Zn2(O2)(SeO4)2 (space group P2_1/c, no. 14) by HSE => electronic dielectric constant 2.58, refractive index n 1.61, birefringence δ 0.025, electronic zero-frequency reflectivity R(0) 0.054, α_e 16.8 Å³ per formula unit
Y3FeAlS7 (space group P6_3, no. 173) by r2SCAN and HSE06 => electronic dielectric constant 6.31, ionic part of the relative permittivity 9.40, refractive index n 2.51, birefringence δ 0.030, electronic zero-frequency reflectivity R(0) 0.185, α_e 37.6 Å³ per formula unit
La4N2S3 (space group C2/m, no. 12) by r2SCAN and r2SCAN+rVV10 => electronic dielectric constant 5.96, ionic part of the relative permittivity 11.7, refractive index n 2.44, birefringence δ 0.057, electronic zero-frequency reflectivity R(0) 0.175, α_e 33.3 Å³ per formula unit
BaCa2MnSe4 (space group Cmcm, no. 63) by r2SCAN+rVV10 and HSE06 (remark: has imaginary modes) => electronic dielectric constant 5.22, refractive index n 2.28, birefringence δ 0.025, electronic zero-frequency reflectivity R(0) 0.153, α_e 30.6 Å³ per formula unit, highest polar LO phonon frequency 276 cm⁻¹
Ba5Al3F19 (space group I4/m, no. 87) by HSE => electronic dielectric constant 2.19, refractive index n 1.48, birefringence δ 0.005, electronic zero-frequency reflectivity R(0) 0.037, α_e 26.9 Å³ per formula unit
SrCa4O5 (space group C2/m, no. 12) by HSE => electronic dielectric constant 3.35, refractive index n 1.83, birefringence δ 0.000, electronic zero-frequency reflectivity R(0) 0.086, α_e 15.2 Å³ per formula unit
MgMnGaO4 (space group P4_122, no. 91) by r2SCAN+U and HSE06 => electronic dielectric constant 3.92, ionic part of the relative permittivity 5.98, refractive index n 1.98, birefringence δ 0.138, electronic zero-frequency reflectivity R(0) 0.108, α_e 8.53 Å³ per formula unit
Na2TcF6 (space group P-3m1, no. 164) by r2SCAN and HSE06 (remark: has imaginary modes) => electronic dielectric constant 2.18, refractive index n 1.48, birefringence δ 0.016, electronic zero-frequency reflectivity R(0) 0.037, α_e 7.75 Å³ per formula unit, highest polar LO phonon frequency 657 cm⁻¹
Tb2TiO5 (space group Pnma, no. 62) by r²SCAN => electronic dielectric constant 4.17, ionic part of the relative permittivity 10.7, refractive index n 2.04, birefringence δ 0.037, electronic zero-frequency reflectivity R(0) 0.117, α_e 13.3 Å³ per formula unit
manaksite (KNaMnSi4O10) by HSE => electronic dielectric constant 2.37, refractive index n 1.54, birefringence δ 0.020, electronic zero-frequency reflectivity R(0) 0.045, α_e 17.8 Å³ per formula unit [experiment: refractive index = 1.551 (manaksite, middle principal value, white light)]
cubic SrTiO3 (space group Pm-3m) by r²SCAN (remark: has imaginary modes) => electronic dielectric constant 5.64, refractive index n 2.37, birefringence δ 0.000, electronic zero-frequency reflectivity R(0) 0.166, α_e 8.64 Å³ per formula unit, highest polar LO phonon frequency 772 cm⁻¹ [experiment: electronic permittivity = 5.2 (perovskite), refractive index = 2.417 (at 580 nm); SrTiO3 (phase not stated): size of the birefringence = 0.001 (single crystal, 99% 18O-substituted, ferroelectric, approximate low-temperature maximum, zero field, rotating analyzer)]
Pb2MnTeO6 (space group Fm-3m, no. 225) by HSE => electronic dielectric constant 5.34, refractive index n 2.31, birefringence δ 0.000, electronic zero-frequency reflectivity R(0) 0.157, α_e 18.8 Å³ per formula unit
CaCr2O4 (space group Pmmn) by r2SCAN+U and HSE06 => electronic dielectric constant 3.96, ionic part of the relative permittivity 5.56, refractive index n 1.99, birefringence δ 0.232, electronic zero-frequency reflectivity R(0) 0.110, α_e 9.72 Å³ per formula unit
Ca3GeN3 (space group R-3) by HSE => electronic dielectric constant 5.30, refractive index n 2.30, birefringence δ 0.163, electronic zero-frequency reflectivity R(0) 0.156, α_e 15.9 Å³ per formula unit
BaTb2ZnO5 (space group Pnma) by HSE => electronic dielectric constant 4.03, refractive index n 2.01, birefringence δ 0.019, electronic zero-frequency reflectivity R(0) 0.112, α_e 15.1 Å³ per formula unit
AgCuCrF6 (space group C2/c) by r2SCAN+U and HSE06 => electronic dielectric constant 2.44, ionic part of the relative permittivity 3.37, refractive index n 1.56, birefringence δ 0.074, electronic zero-frequency reflectivity R(0) 0.048, α_e 9.52 Å³ per formula unit
Sr2AlWO6 (space group I4/mmm, no. 139) by HSE => electronic dielectric constant 4.25, refractive index n 2.06, birefringence δ 0.017, electronic zero-frequency reflectivity R(0) 0.120, α_e 14.5 Å³ per formula unit
MgBeSn2P4 (space group I-4) by HSE => electronic dielectric constant 8.76, refractive index n 2.96, birefringence δ 0.014, electronic zero-frequency reflectivity R(0) 0.245, α_e 30.8 Å³ per formula unit
AgAuSe (space group Cmcm) by r²SCAN => electronic dielectric constant 9.00, ionic part of the relative permittivity 2.05, refractive index n 3.00, birefringence δ 0.095, electronic zero-frequency reflectivity R(0) 0.250, α_e 12.4 Å³ per formula unit
NaGdTiO4 (space group Pbcm, no. 57) by HSE => electronic dielectric constant 3.87, refractive index n 1.97, birefringence δ 0.085, electronic zero-frequency reflectivity R(0) 0.106, α_e 10.3 Å³ per formula unit
elpasolite Rb2KGaF6 by HSE => electronic dielectric constant 2.00, refractive index n 1.42, birefringence δ 0.000, electronic zero-frequency reflectivity R(0) 0.030, α_e 10.2 Å³ per formula unit
KClO3 (space group Pnma, no. 62) by HSE => electronic dielectric constant 2.19, refractive index n 1.48, birefringence δ 0.076, electronic zero-frequency reflectivity R(0) 0.037, α_e 5.77 Å³ per formula unit [experiment: KClO3 (P21/m): size of the birefringence = 0.115 (at 589 nm); KClO3 (monoclinic, P21/m): refractive index = 1.409 (at 589 nm, lower of two listed indices)]
InGa7O12 (space group P-1, no. 2) by HSE => electronic dielectric constant 3.62, refractive index n 1.90, birefringence δ 0.044, electronic zero-frequency reflectivity R(0) 0.097, α_e 24.3 Å³ per formula unit
ZnCoON (space group P4/nmm, no. 129) by HSE => electronic dielectric constant 6.30, refractive index n 2.51, birefringence δ 0.250, electronic zero-frequency reflectivity R(0) 0.185, α_e 7.22 Å³ per formula unit